Within r²SCAN+rVV10, Tl2LaInCl6 [P21/c] is found to have a field gradient Vzz (Tl) of 4.09 ×10²¹ V/m², a field gradient's asymmetry (Tl) of 0.73, a field gradient Vzz (La) of -1.93 ×10²¹ V/m², a field gradient's asymmetry (La) of 0.31, a quadrupole coupling size (La) of 9.63 MHz and a highest NQR line (La) of 2.04 MHz.
TcTlH2Cl8 [C2/m] was studied in r²SCAN+rVV10, where its field gradient Vzz (Tl) equals -18.2 ×10²¹ V/m², its field gradient's asymmetry (Tl) equals 0.84, its field gradient Vzz (Tc) equals -5.46 ×10²¹ V/m², its field gradient's asymmetry (Tc) equals 0.19, its quadrupole coupling size (Tc) equals 17.0 MHz and its highest NQR line (Tc) equals 2.83 MHz.
InMnCl2F [P4/mmm] was studied in r²SCAN+U, where its field gradient Vzz (F) equals 8.87 ×10²¹ V/m² and its field gradient's asymmetry (F) equals 0.00.
Sc2Y4C3S3 [C2/c] was studied in r2SCAN meta-GGA, where its field gradient Vzz (Sc) equals 1.11 ×10²¹ V/m², its field gradient's asymmetry (Sc) equals 0.27, its quadrupole coupling size (Sc) equals 5.91 MHz and its highest NQR line (Sc) equals 1.26 MHz.
Ag2KF3 [Cmc21] was studied in r2SCAN meta-GGA, where its field gradient Vzz (K) equals 1.17 ×10²¹ V/m², its field gradient's asymmetry (K) equals 0.03, its quadrupole coupling size (K) equals 1.70 MHz, its highest NQR line (K) equals 0.852 MHz, its field gradient Vzz (Ag) equals -8.19 ×10²¹ V/m² and its field gradient's asymmetry (Ag) equals 0.86.
Al2Au2AgMgY3 [Amm2] was studied in r2SCAN meta-GGA, where its field gradient Vzz (Mg) equals 0.11 ×10²¹ V/m², its field gradient's asymmetry (Mg) equals 0.72, its quadrupole coupling size (Mg) equals 0.539 MHz, its highest NQR line (Mg) equals 0.149 MHz, its field gradient Vzz (Al) equals -0.83 ×10²¹ V/m² and its field gradient's asymmetry (Al) equals 0.20.
Rh3LiK2F12 [R-3m] was studied in r2SCAN meta-GGA, where its field gradient Vzz (K) equals 0.72 ×10²¹ V/m², its field gradient's asymmetry (K) equals 0.00, its quadrupole coupling size (K) equals 1.05 MHz, its highest NQR line (K) equals 0.526 MHz, its field gradient Vzz (Li) equals 0.029 ×10²¹ V/m² and its field gradient's asymmetry (Li) equals 0.00.
Within r2SCAN meta-GGA, Ga2FeSeS3 [P1] is found to have a field gradient Vzz (Fe) of 13.0 ×10²¹ V/m², a field gradient's asymmetry (Fe) of 0.94, a field gradient Vzz (Se) of -20.6 ×10²¹ V/m² and a field gradient's asymmetry (Se) of 0.61.
Within r²SCAN+rVV10, VOTe [Pmmn] is found to have a field gradient Vzz (V) of 1.53 ×10²¹ V/m², a field gradient's asymmetry (V) of 0.97, a quadrupole coupling size (V) of 1.92 MHz, a highest NQR line (V) of 0.370 MHz, a field gradient Vzz (O) of 1.13 ×10²¹ V/m² and a field gradient's asymmetry (O) of 0.22.
Within r2SCAN meta-GGA, Ta3MnMg3N8 [R-3m] is found to have a field gradient Vzz (Mg) of -0.22 ×10²¹ V/m², a field gradient's asymmetry (Mg) of 0.71, a quadrupole coupling size (Mg) of 1.06 MHz, a highest NQR line (Mg) of 0.295 MHz, a field gradient Vzz (Mn) of -2.99 ×10²¹ V/m² and a field gradient's asymmetry (Mn) of 0.00.
Within r2SCAN meta-GGA, Ir3NiHf2Si4 [P-4m2] is found to have a field gradient Vzz (Hf) of 13.3 ×10²¹ V/m², a field gradient's asymmetry (Hf) of 0.05, a quadrupole coupling size (Hf) of 1082 MHz, a highest NQR line (Hf) of 232 MHz, a field gradient Vzz (Ni) of -2.41 ×10²¹ V/m² and a field gradient's asymmetry (Ni) of 0.00.
Within r2SCAN meta-GGA, Sn2Mg4Ca [P42/mnm] is found to have a field gradient Vzz (Ca) of 0.34 ×10²¹ V/m², a field gradient's asymmetry (Ca) of 0.50, a quadrupole coupling size (Ca) of 0.336 MHz, a highest NQR line (Ca) of 0.070 MHz, a field gradient Vzz (Mg) of 0.73 ×10²¹ V/m² and a field gradient's asymmetry (Mg) of 0.57.